Calculated properties

We ran LDA on monoclinic AlGaLa2O6 (C2/m) and found that its electron band mass is 0.68 m₀.
When trigonal Cu5AuCl6 (P3m1) is calculated with LDA, the electron band mass is 0.26 m₀.
We ran PBE on tetragonal ZnO (P4_2/mnm) (+3% biaxial strain in the (001) plane) and found that its electron band mass is 0.16 m₀. In experiments on unstrained ZnO (P63mc), the electron mass is 0.28 m_e (density-of-states).
We ran r2SCAN on SnSi3O8 (P3) (at 1.5 GPa) and found that its electron band mass is 0.73 m₀.
When trigonal Zn3SSeTe (P3m1) is calculated with LDA, the electron band mass is 0.10 m₀.
We ran PBE on Sc3AlO6 (Cm) and found that its electron band mass is 1.62 m₀.
We ran r²SCAN+D3(BJ)-ATM on rhombohedral MoSeTe (R3m) and found that its electron band mass is 0.61 m₀.
We ran PBE on zinc-blende SiGe (+1.5% biaxial strain in the (001) plane) (remark: doubtful: the result may have an error that comes from the set-up or the analysis) and found that its electron band mass is 0.29 m₀.
We ran PBE on Ba2ZrPbO6 (P4/mmm) (remark: doubtful: the gap is so narrow that the bands may be inverted) and found that its electron band mass is 0.18 m₀.
We ran rVV10 on orthorhombic ScB2N3 (Fmm2) and found that its electron band mass is 0.56 m₀.
We ran LDA on tetragonal GaRbH4 (I-4m2) (+3% shear strain between [001] and [110]) and found that its electron band mass is 0.35 m₀.
We ran PBEsol on tetragonal B12PbGe (P4/mmm) (remark: doubtful) and found that its electron band mass is 0.28 m₀.
When rhombohedral AlGa2As3 (R3) is calculated with PBE, the electron band mass is 0.04 m₀.
We ran GLLB-SC on Hf2SiN4 (Cc) and found that its electron band mass is 1.30 m₀.
We ran r2SCAN on monoclinic AlScO3 (C2/c) and found that its electron band mass is 2.59 m₀.
When defect chalcopyrite Ga2HgSe4 (I-4) is calculated with GLLB-SC, the electron band mass is 0.14 m₀.